BN [F-43m], O on N's site next to a vacancy of B, charge +1, spin 3/2, about C3v symmetry, nucleus: N with 3 B at 1.53 Å, with the most spin, mean of 3 alike / HSE (remark: a state with opposed spins is lower; not HSE06's ground state) / net p spin on the atom (in its PAW sphere): 0.525 electrons
Ge-substituted AlP (F-43m, Al-site dopant fraction 6.25%, dopant concentration 1.5×10²¹ cm⁻³), periodic dopants in charge state q = 0, undoped lattice parameters from r2SCAN, w/o SOC / HSE06 on r2SCAN geometries (remark: not checked against measurements; unreliable, as the coarse k-mesh may polarize the carriers falsely) / magnetic moment per dopant: 0.93 μB / magnetic moment on Ge: 0.11 μB / magnetic moment on Ge's neighbors: 0.13 μB
Zr-site-substituted SrZrO3 in the perovskite structure (6 Hf per 8 f.u.), single SQS, relaxed to zero stress / GGA-PBEsol (remark: not checked against measurements) / energy relative to 0.25 perovskite SrZrO3 + 0.75 perovskite SrHfO3: 0.5 meV per formula unit
pristine (010) surface of β-Ga2O3, ordered monolayer of the alcohol C4H10O (R-OH → RO* + H*, R = butyl, H* on a surface anion), 4.37 molecules per square nanometre, with 3 in the computational cell / r2SCAN+rVV10 on rev-vdW-DF2 geometries (remark: not checked against measurements; the uncoated surface has a lower, rebuilt form; includes a rearrangement of the surface) / reaction energy per molecule (from the uncoated surface and the gas, negative if favourable): -2.25 eV
near-interface O vacancy in the La-doped HfO2/SiO2/Si(001) gate stack, 4.8 Å into the amorphous HfO2 from interface 2, the first interface of SiO2 with HfO2, total charge 0, reaction: the O vacancy + H2 → 2 H on its cations / HSE06 + transition-state theory with a kT/h prefactor (remark: one path at one site in one model; not checked against measurements) / log10 of the zero-point-corrected reverse rate per second (at 125 °C): -16.7 / log10 of the zero-point-corrected reverse rate per second (at 400 °C): -4.4
Ti(N(CH3)2)3Cp adsorbed on Si-terminated C54-TiSi2(111) precovered with 3.3 N(CH3)2 per nm², A = 1.82 nm² / RPBE//rev-vdW-DF2 (remark: the same calculation in rev-vdW-DF2 missed its lab check on clean surfaces; it binds differently on the clean surface) / change in adsorption energy from the clean surface (positive if weaker): -0.04 eV
2H-MoS2 [P63/mmc], Li_Mo / DD-RSH-CAM (remark: a lower state may be missing) / transition level below conduction band (-1/-2): 0.50 eV
interstitial H near the interface of amorphous HfO2 on monolayer WSe2, 0.4 Å into the monolayer WSe2 from interface 2, bonded to 1 O at charge +1, bonded to 1 Hf at charge -1 / HISS (remark: one site in one model; its depth differs with its charge; the same calculation in HSE06 missed its lab check) / effective correlation energy U (charge 0): -2.84 eV
diamond cubic Si, Au_Si–Se_Si center, spin magnetic moments of 1 and 0 μB in charge states 0 and -1, respectively / HSE (remark: such energies were too low in their lab check) / vertical photoionization energy (electron release from charge -1): 0.32 eV / vertical emission energy if radiative (hole capture at charge -1): 0.82 eV / vertical photoionization energy (hole release from charge 0): 1.11 eV
reaction 21/2 ScSi(s) + Sc(Me-amd)Cp2(g) → 19/2 ScH2(s) + 2 ScN(s) + 21/2 SiC(s) + 7/2 C(s), Me-amd: N,N'-dimethylacetamidinate / r2SCAN+rVV10//rev-vdW-DF2 (remark: this method missed its lab check, putting depositions too far uphill) / electronic reaction energy: -15.17 eV / reaction free energy with each gas at 1 bar (200 °C): -14.30 eV / reaction free energy with each gas at 1 bar (300 °C): -13.72 eV / reaction free energy with each gas at 1 bar (400 °C): -13.15 eV
one additional Mg atom in an amorphous SiOₓ network with x = 1.75, defect charge 0, ensemble average over cells / PBEsol on r2SCAN geometries (remark: not checked against measurements; the glass is a bond-switching model; an electronic state is unsure) / barrier to migrate 10 Å from its lowest site: 2.28 eV
gaseous SiMe3F, name: fluorotrimethylsilane / binary-encounter-Bethe (BEB) theory on G0W0 levels//ωB97X-D3(BJ) (remark: not checked against measurements) / total electron-impact ionization cross section at 100 eV: 13.0 Å² / total electron-impact ionization cross section at 200 eV: 10.5 Å² / total electron-impact ionization cross section at 500 eV: 6.21 Å² / total electron-impact ionization cross section at 1000 eV: 3.78 Å²
Al3InAs4 [P-43m], W_i, alloy with an ordered atomic arrangement / HSE (remark: a lower state may be missing; this method missed its lab check on levels) / zero phonon line (hole capture at charge 0): 1.13 eV / relaxation energy (hole capture at charge 0): 0.17 eV / mean phonon energy (hole capture at charge 0): 35 meV / lower bound on the Huang Rhys factor (hole capture at charge 0): 4.8 / classical barrier to nonradiative capture (hole capture at charge 0): 1.40 eV / emission peak if radiative (hole capture at charge 0): 0.97 eV
α-quartz SiO2(10-10) with 7.6 vicinal silanols per nm², band of the Si-O stretch of O bonded to Hf and Si (mixed with the bend of OH bonded to Hf and Si; one mode per cell) at the reacting site after the step O-H* + HfCl4 → O-HfCl3* + HCl, 1.3 nm² cell / rev-vdW-DF2 (remark: such values missed their lab check in r2SCAN+rVV10; the product may have lower forms) / harmonic wavenumber: 1034 cm-1
reaction Ir(CO)2* → Ir(CO)* + CO* on Si-terminated IrSi(011) (axes b < a < c) precovered with 15.3 Si per nm², A = 1.57 nm² / harmonic transition-state theory on rev-vdW-DF2 (remark: this method missed its lab check on clean surfaces' barriers; the surface itself rearranges; the layer rearranges into a lower form than its reference; an adsorbed state may be short-lived; the barrier may be too high, as the path starts above the reactants' lowest state; the layer is metastable) / log10 of the forward rate constant in s⁻¹ (200 °C): 2.6 / log10 of the forward rate constant in s⁻¹ (300 °C): 4.3 / log10 of the forward rate constant in s⁻¹ (400 °C): 5.5 / log10 of the backward rate constant in s⁻¹ (300 °C, per site at unit coverages): 7.4
bixbyite In2O3 [Ia-3], Ti on In's site next to interstitial O, charge +1, on the In site with 6 O at 2.13 to 2.23 Å, atom: O with 1 O at 1.47 Å, 1 Ti at 2.02 Å and 2 In at 2.21 to 2.33 Å, bonded to the defect's own O / r²SCAN / Bader charge of O (ground state): -0.69 e / change in the Bader charge of O (from the perfect crystal): 0.60 e